Calculated properties

| formula | symmetry | method | result |
|---|---|---|---|
| RbBaI3 | Pnma | PET-MAD-S 1.6 (machine-learned potential) | G$_{VRH}$ 6.07 GPa; Hill-averaged Young's modulus 15.68 GPa; maximum zone-centre vibrational frequency of the computational cell 126.0 1/cm; Voigt-Reuss-Hill Poisson ratio ν$_{VRH}$ 0.292; longitudinal sound velocity v$_{l}$ (polycrystalline) 2.206 km s⁻¹; aggregate shear-wave velocity V$_{S}$ 1.196 km s⁻¹ |
| Rh$_{4}$CuZnO$_{8}$ | F$\bar{4}$3m, No. 216 | MACE-MPA-0 (machine-learned potential) | G$_{VRH}$ 40.79 GPa; Hill-averaged Young's modulus 112.7 GPa; maximum zone-centre vibrational frequency of the computational cell 523.4 1/cm; mixing enthalpy with respect to Fd$\bar{3}$m ZnRh$_{2}$O$_{4}$ and Fd$\bar{3}$m CuRh$_{2}$O$_{4}$ -7.367 meV atom⁻¹; Voigt-Reuss-Hill Poisson ratio ν$_{VRH}$ 0.381; longitudinal sound velocity v$_{l}$ (polycrystalline) 5.554 km s⁻¹ |
| Fe3CoPt5Ni3 | P2/m | MACE-MPA-0 (machine-learned potential) | G$_{VRH}$ 91.38 GPa; Hill-averaged Young's modulus 240.1 GPa |
| BiSbSeTe$_{2}$ | P2/m, No. 10 | PET-OMat-S+D3(BJ) (machine-learned potential) | G$_{VRH}$ 16.34 GPa; Hill-averaged Young's modulus 42.20 GPa; Voigt-Reuss-Hill Poisson ratio ν$_{VRH}$ 0.291 |
| ordered Ga$_{0.5}$Al$_{0.5}$P | Pmc2$_{1}$, No. 26 | PET-MAD-S 1.6 (machine-learned potential) | G$_{VRH}$ 48.54 GPa; Hill-averaged Young's modulus 121.3 GPa |
| CoPdNi | P3m1 | EAM (force field) | G$_{VRH}$ 55.82 GPa; Hill-averaged Young's modulus 150.0 GPa; elastic stiffness c11 254.7 GPa; elastic stiffness c12 122.7 GPa; elastic stiffness c13 104.6 GPa; elastic stiffness c33 268.9 GPa |
| Li$_{8}$SiGeO$_{8}$ | Amm2, No. 38 | rigid-ion Morse (force field) | G$_{VRH}$ 42.57 GPa; Hill-averaged Young's modulus 113.6 GPa; maximum zone-centre vibrational frequency of the computational cell 896.3 1/cm; mixing enthalpy with respect to Cmcm Li$_{4}$GeO$_{4}$ and Cmcm Li$_{4}$SiO$_{4}$ 1.787 meV atom⁻¹; Voigt-Reuss-Hill Poisson ratio ν$_{VRH}$ 0.335; longitudinal sound velocity v$_{l}$ (polycrystalline) 7.890 km s⁻¹ |
| ZnCd3S3Se | Cm | PET-OMAD-S (machine-learned potential) | G$_{VRH}$ 18.76 GPa; Hill-averaged Young's modulus 50.98 GPa; maximum zone-centre vibrational frequency of the computational cell 298.0 1/cm; mixing enthalpy with respect to Cm Zn$_{4}$S$_{3}$Se and Cm Cd$_{4}$S$_{3}$Se 13.85 meV atom⁻¹ |
| IrCo$_{2}$RuSi$_{8}$ | Cmmm, No. 65 | MACE-MPA-0 (machine-learned potential) | G$_{VRH}$ 34.17 GPa; Hill-averaged Young's modulus 96.04 GPa; maximum zone-centre vibrational frequency of the computational cell 351.4 1/cm |
| GaInS$_{3}$ | R32, No. 155 | SevenNet-l3i5 (machine-learned potential) | G$_{VRH}$ 18.11 GPa; Hill-averaged Young's modulus 50.39 GPa; elastic stiffness c11 120.1 GPa; elastic stiffness c12 77.09 GPa; elastic stiffness c13 46.86 GPa; elastic stiffness c33 115.6 GPa |
| SrCsBr$_{2}$Cl | Pm, No. 6 | rev-vdW-DF2 | G$_{VRH}$ 9.23 GPa; Hill-averaged Young's modulus 23.97 GPa; maximum zone-centre vibrational frequency of the computational cell 245.9 1/cm; Voigt-Reuss-Hill Poisson ratio ν$_{VRH}$ 0.298; longitudinal sound velocity v$_{l}$ (polycrystalline) 3.059 km s⁻¹; aggregate shear-wave velocity V$_{S}$ 1.641 km s⁻¹ |
| W$_{3}$Ag$_{3}$Ta$_{2}$ | R$\bar{3}$m, No. 166 | EAM (force field) | G$_{VRH}$ 83.68 GPa; Hill-averaged Young's modulus 225.6 GPa; maximum zone-centre vibrational frequency of the computational cell 220.2 1/cm |